Calculated properties

When C on Al's site next to interstitial H in alpha-Al2O3 (R-3c) (in its lowest form at each charge) is calculated with hybrid DFT (HSE06) (remark: not checked against measurements), the V_rel (q = 0) is 1.8 Å^3, the slope of the defect formation energy versus biaxial strain in the (001) plane (tensile positive) for charge state 0 is 149 meV/% and the formation energy change per unit tensile strain under [100] uniaxial stress, defect charge 0 is 52 meV/%.
We ran HSEsol on the Mg_Al–Ge_Al pair in wurtzite AlN (P6₃mc, hexagonal) (in its lowest form at each charge) (remark: not checked against measurements) and found that its V_rel (q = 0) is 4.8 Å^3, its slope of the defect formation energy versus biaxial strain in the (001) plane (tensile positive) for charge state 0 is -100 meV/%, its dE_f/dε for uniaxial stress ∥ [100] (ε > 0 in tension, q = 0, min. over orientations) is -40 meV/% and its strain sensitivity of the defect formation energy under [100] uniaxial tensile stress, signed maximum over orientations (q = 0) is -33 meV/%.
We ran DFT (PBEsol) on a Niᵢ center in ZrSiO₄ (I4₁/amd, tetragonal) (in the lowest form on its migration path) (remark: not checked against measurements) and found that its defect relaxation volume in charge state +2 at EF = E_VBM is 6.8 Å^3 and its ΔV_rel (q = +2, EF = EC) is 15.1 Å^3.
When the Oᵢ–Si_C pair in 4H-SiC (P6₃mc, hexagonal) (in its lowest form at each charge) is calculated with DFT (r2SCAN) (remark: not checked against measurements), the defect relaxation volume in charge state +2 at EF = E_VBM is 17.6 Å^3, the ΔV_rel (q = +2, EF = EC) is 18.3 Å^3, the slope of defect formation energy vs. (001) biaxial tensile strain, charge state +2, Fermi level at VBM is -413 meV/%, the minimum ∂E_form/∂ε over orientations, uniaxial tension along [100] with lateral relaxation, charge state +2, Fermi level at Ev is -280 meV/% and the strain coefficient of the formation energy (tension positive) for uniaxial loading along [100] with free lateral relaxation, most positive over orientations, charge +2, Fermi level at EV is 35 meV/%.
When an Ir_Ge center in Ge-I (in its lowest form at each charge) is calculated with DFT (r2SCAN), the V_rel (q = 0) is -2.7 Å^3, the biaxial strain coefficient of the defect formation energy ((001) plane, tensile positive), lowest value over all orientations, charge state 0 is -17 meV/%, the (dE_f/dε_∥)_max over orientations, (001) biaxial strain, tension positive, q = 0 is 32 meV/%, the dE_f/dε for uniaxial stress ∥ [110] (ε > 0 in tension, q = 0, min. over orientations) is -46 meV/% and the strain sensitivity of the defect formation energy under [110] uniaxial tensile stress, signed maximum over orientations (q = 0) is 29 meV/%.
When the Sc_Mg–Li_Mg pair in MgO (Fm3̄m, cubic) (in its lowest form at each charge) is calculated with DFT (r2SCAN) (remark: not checked against measurements), the V_rel (q = 0) is 3.0 Å^3, the biaxial strain coefficient of the defect formation energy ((001) plane, tensile positive), lowest value over all orientations, charge state 0 is -47 meV/%, the (dE_f/dε_∥)_max over orientations, (001) biaxial strain, tension positive, q = 0 is -39 meV/%, the dE_f/dε for uniaxial stress ∥ [110] (ε > 0 in tension, q = 0, min. over orientations) is -22 meV/% and the strain sensitivity of the defect formation energy under [110] uniaxial tensile stress, signed maximum over orientations (q = 0) is -17 meV/%.
When the v_As–Be_Ga pair in CuAu-type In₀.₅Ga₀.₅As (an ordered alloy, in its lowest form at each charge) is calculated with DFT (r2SCAN) (remark: not checked against measurements), the defect relaxation volume in charge state +2 at EF = E_VBM is 12.6 Å^3, the ΔV_rel (q = +2, EF = EC) is 43.3 Å^3, the slope of defect formation energy vs. (001) biaxial tensile strain, charge state +2, Fermi level at VBM is -122 meV/%, the minimum strain derivative of the defect formation energy over orientations, uniaxial tension along [100] of the tetragonal cell, charge state +2, Fermi level at the VBM is -101 meV/% and the strain coefficient of the formation energy (tension positive) for uniaxial loading along [100] of the tetragonal cell with free lateral relaxation, most positive over orientations, charge +2, Fermi level at EV is -19 meV/%.
We ran hybrid DFT (HSE06) on F on O's site next to Zn on In's site in bixbyite In2O3 (Ia-3) (in its lowest form at each charge) (remark: not checked against measurements) and found that its V_rel (q = 0) is -2.1 Å^3, its biaxial strain coefficient of the defect formation energy ((001) plane, tensile positive), lowest value over all orientations, charge state 0 is 14 meV/%, its (dE_f/dε_∥)_max over orientations, (001) biaxial strain, tension positive, q = 0 is 32 meV/%, its dE_f/dε for uniaxial stress ∥ [110] (ε > 0 in tension, q = 0, min. over orientations) is -5 meV/% and its strain sensitivity of the defect formation energy under [110] uniaxial tensile stress, signed maximum over orientations (q = 0) is 23 meV/%.
We ran hybrid DFT (HSE06) on the Ti_Hf–La_Hf pair in ordered Hf₀.₅Zr₀.₅O₂ (Pc, monoclinic) (an ordered alloy, in its lowest form at each charge) (remark: not checked against measurements) and found that its defect relaxation volume in charge state -1 at EF = E_VBM is 11.5 Å^3, its ΔV_rel (q = -1, EF = EC) is 9.8 Å^3, its slope of defect formation energy vs. (001) biaxial tensile strain, charge state -1, Fermi level at VBM is -206 meV/% and its strain derivative of the defect formation energy under uniaxial tension along [100], charge state -1, Fermi level at the VBM is -62 meV/%.
When the Zn_Ga–Cl_O pair in monoclinic Ga₂O₃ (in its lowest form at each charge) is calculated with hybrid DFT (HSE06) (remark: not checked against measurements), the defect relaxation volume in charge state +2 at EF = E_VBM is 12.6 Å^3, the ΔV_rel (q = +2, EF = EC) is 27.4 Å^3, the slope of defect formation energy vs. (001) biaxial tensile strain, charge state +2, Fermi level at VBM is -133 meV/% and the strain derivative of the defect formation energy under uniaxial tension along [100], charge state +2, Fermi level at the VBM is 32 meV/%.
When a Naᵢ center in zinc-blende ZnSe (in the lowest form on its migration path) is calculated with hybrid DFT (HSE06) (remark: not checked against measurements), the defect relaxation volume in charge state +1 at EF = E_VBM is 17.1 Å^3 and the ΔV_rel (q = +1, EF = EC) is 28.6 Å^3.
When the Mn_Ga–F_N pair in wurtzite GaN (in its lowest form at each charge) is calculated with DD-r²SCAN (remark: not checked against measurements), the defect relaxation volume in charge state -1 at EF = E_VBM is 8.2 Å^3, the ΔV_rel (q = -1, EF = EC) is 2.2 Å^3, the slope of defect formation energy vs. (001) biaxial tensile strain, charge state -1, Fermi level at VBM is -39 meV/%, the minimum ∂E_form/∂ε over orientations, uniaxial tension along [100] with lateral relaxation, charge state -1, Fermi level at Ev is -31 meV/% and the strain coefficient of the formation energy (tension positive) for uniaxial loading along [100] with free lateral relaxation, most positive over orientations, charge -1, Fermi level at EV is 19 meV/%.
When Na on Cu's site next to interstitial H in Cu2O (Pn-3m) (in its lowest form at each charge) is calculated with DD-r²SCAN (remark: not checked against measurements), the V_rel (q = 0) is 9.0 Å^3.
When Mg on Si's site next to interstitial K in α-quartz SiO2 (P3221) (in its lowest form at each charge) is calculated with DD-r²SCAN (remark: depends on the cell's size; not checked against measurements), the defect relaxation volume in charge state -1 at EF = E_VBM is 57.6 Å^3, the ΔV_rel (q = -1, EF = EC) is 36.9 Å^3, the slope of defect formation energy vs. (001) biaxial tensile strain, charge state -1, Fermi level at VBM is -272 meV/%, the minimum ∂E_form/∂ε over orientations, uniaxial tension along [100] with lateral relaxation, charge state -1, Fermi level at Ev is -164 meV/% and the strain coefficient of the formation energy (tension positive) for uniaxial loading along [100] with free lateral relaxation, most positive over orientations, charge -1, Fermi level at EV is -38 meV/%.
When Au on Si's site next to In on Si's site in diamond cubic Si (Fd-3m) (in its lowest form at each charge) is calculated with DD-r²SCAN, the defect relaxation volume in charge state -1 at EF = E_VBM is 13.8 Å^3, the ΔV_rel (q = -1, EF = EC) is 16.6 Å^3, the lower bound over defect orientations of the formation energy change per unit tensile biaxial strain in the (001) plane, charge -1, Fermi level at VBM is -149 meV/%, the maximum dE_f/dε over defect orientations for biaxial tensile strain in the (001) plane, q = -1, EF at the VBM is -88 meV/%, the minimum ∂E_form/∂ε over orientations, uniaxial tension along [110] with lateral relaxation, charge state -1, Fermi level at Ev is -152 meV/% and the strain coefficient of the formation energy (tension positive) for uniaxial loading along [110] with free lateral relaxation, most positive over orientations, charge -1, Fermi level at EV is 12 meV/%.
We ran hybrid DFT (HSE06) on the v_P–Mg_In pair in cubic InP (F4̄3m, cubic) (in its lowest form at each charge) and found that its defect relaxation volume in charge state +2 at EF = E_VBM is 22.2 Å^3, its ΔV_rel (q = +2, EF = EC) is 50.6 Å^3, its slope of defect formation energy vs. (001) biaxial tensile strain, charge state +2, Fermi level at VBM is -89 meV/%, its minimum ∂E_form/∂ε over orientations, uniaxial tension along [110] with lateral relaxation, charge state +2, Fermi level at Ev is -52 meV/% and its strain coefficient of the formation energy (tension positive) for uniaxial loading along [110] with free lateral relaxation, most positive over orientations, charge +2, Fermi level at EV is -37 meV/%.